DFT results

When orthorhombic Sn4Ca2Eu (Immm) is calculated with HSE06, the longitudinal acoustic velocity (polycrystalline average) is 3.310 km/s, the isotropic aggregate VS is 1.746 km/s and the Debye temperature ΘD from the average sound velocity is 184.3 K.